We ran HSE06 on NbScC2 [P63/mmc, No. 194] and found that its density of states within about 0.2 eV of the Fermi energy is 0.139 states/eV per atom.
When Pd2PtTe6 (10-10) [R-3, No. 148] (8.1 Å thin film) is calculated with HISS, the density of states within about 0.2 eV of the Fermi energy is 0.357 states/eV per atom.
When the (11-20) surface of InAu2Sb [R-3m] (8.3 Å film) is calculated with HISS, the density of states within about 0.2 eV of the Fermi energy is 0.350 states/eV per atom.
When TiWTa2C4 (100) [I-4m2, No. 119] (8.8 Å thin film) is calculated with PBEsol (remark: doubtful), the density of states within about 0.2 eV of the Fermi energy is 0.406 states/eV per atom.
We ran PBEsol on Al8Rh2Fe (001) [Immm, No. 71] (16.0 Å thin film) (remark: not the ground state) and found that its density of states within about 0.2 eV of the Fermi energy is 0.287 states/eV per atom, its spin polarization near EF is 11.02 % and its largest atomic spin magnetic moment is 0.837 Bohr magnetons.
When the (100) surface of In2GaTe2Se [I4mm] (4.2 Å film) is calculated with r2SCAN, the density of states within about 0.2 eV of the Fermi energy is 0.453 states/eV per atom.
When CuIr2Sr2Si3 (010) [Amm2, No. 38] (8.4 Å thin film) is calculated with HSE06, the density of states within about 0.2 eV of the Fermi energy is 0.470 states/eV per atom.
We ran PBEsol on a slab model of the (001) surface of CrP4 (~11 Å thick, outermost P replaced by Sb) and found that its density of states within about 0.2 eV of the Fermi energy is 0.498 states/eV per atom.
We ran N12 on Pd7LaAs2 [I4/mmm, No. 139] and found that its density of states within about 0.2 eV of the Fermi energy is 0.452 states/eV per atom.
We ran OFR2 on the (100) surface of Mg3ZnAl [C2/m] (10.4 Å film) and found that its density of states within about 0.2 eV of the Fermi energy is 0.334 states/eV per atom.
When Zn3Pd [Pm-3m, No. 221] is calculated with r²SCAN+rVV10, the density of states within about 0.2 eV of the Fermi energy is 0.273 states/eV per atom and the average band velocity magnitude at EF is 12.28 10⁵ m/s.
When the (100) surface of CrB-type YGe [Cmcm] (4.2 Å film) is calculated with PBEsol, the density of states within about 0.2 eV of the Fermi energy is 0.627 states/eV per atom.
When a two-dimensional crystal of SnWS4 [Cm, No. 8] (layer number N = 1) is calculated with r2SCAN, the density of states within about 0.2 eV of the Fermi energy is 0.269 states/eV per atom.
When Hf5MgN6 (010) [C2/m, No. 12] (4.7 Å thin film) is calculated with vdW-DF2, the density of states within about 0.2 eV of the Fermi energy is 0.677 states/eV per atom.
We ran rMGGAC on a slab model of the (110) surface of RuB2 (~7 Å thick, outermost B replaced by P) and found that its density of states within about 0.2 eV of the Fermi energy is 0.442 states/eV per atom.
We ran BEEF-vdW on NbYSi (100) [I4/mmm, No. 139] (7.9 Å thin film) and found that its density of states within about 0.2 eV of the Fermi energy is 1.201 states/eV per atom.
We ran TM on the (001) surface of ScIrAl2 [Cmcm] (14.0 Å film) and found that its density of states within about 0.2 eV of the Fermi energy is 0.540 states/eV per atom.
When ordered RuGe0.5Si0.5 (110) [Fm-3m, No. 225] (8.4 Å thin film) is calculated with r²SCAN+SOC (remark: doubtful), the density of states within about 0.2 eV of the Fermi energy is 0.387 states/eV per atom.
When RhIrMnHf (110) [F-43m, No. 216] (6.6 Å thin film) is calculated with LDA, the density of states within about 0.2 eV of the Fermi energy is 0.725 states/eV per atom and the largest atomic spin magnetic moment is 3.869 Bohr magnetons.
When Zn3Ni2Ti2 (0001) [R-3m, No. 166] (12.4 Å thin film) is calculated with HSE06, the density of states within about 0.2 eV of the Fermi energy is 0.555 states/eV per atom.
We ran SG4 on AlAg2SrSe4 (001) [I222, No. 23] (3.9 Å thin film) and found that its density of states within about 0.2 eV of the Fermi energy is 0.704 states/eV per atom.
We ran HSE06 on Al2Pt3Nb (101) [P4/mmm, No. 123] (13.7 Å thin film) and found that its density of states within about 0.2 eV of the Fermi energy is 0.399 states/eV per atom.
When the (11-20) surface of LaYSeS [R3m] (4.0 Å film) is calculated with r2SCAN, the density of states within about 0.2 eV of the Fermi energy is 0.906 states/eV per atom.
We ran EV93 on SnRuLa3 [P21/m, No. 11] and found that its density of states within about 0.2 eV of the Fermi energy is 0.797 states/eV per atom.
We ran HSE06 on the (101) surface of BaCu2P2 [I4/mmm] (11.3 Å film) and found that its density of states within about 0.2 eV of the Fermi energy is 0.393 states/eV per atom.
When RhTiBaP2 (100) [I-4m2, No. 119] (5.9 Å thin film) is calculated with r2SCAN, the density of states within about 0.2 eV of the Fermi energy is 0.684 states/eV per atom.
We ran r2SCAN on AlZnBaSi2 (100) [I-4m2, No. 119] (8.9 Å thin film) and found that its density of states within about 0.2 eV of the Fermi energy is 0.253 states/eV per atom.
When Ni6Pd2N [Fm-3m, No. 225] is calculated with LDA, the density of states within about 0.2 eV of the Fermi energy is 1.347 states/eV per atom.
When Al5Sc4Mg (110) [P4/mmm, No. 123] (4.5 Å thin film) is calculated with HSE12s, the density of states within about 0.2 eV of the Fermi energy is 0.616 states/eV per atom.
We ran r2SCAN on NiLa2 (110) [C2/m, No. 12] (14.0 Å thin film) and found that its density of states within about 0.2 eV of the Fermi energy is 1.211 states/eV per atom.
When the (010) surface of Zr2CoSi [Pmc21] (15.9 Å film) is calculated with r2SCAN, the density of states within about 0.2 eV of the Fermi energy is 0.990 states/eV per atom.
We ran LDA on W4Ti (101) [I4/m, No. 87] (8.6 Å thin film) and found that its density of states within about 0.2 eV of the Fermi energy is 0.875 states/eV per atom.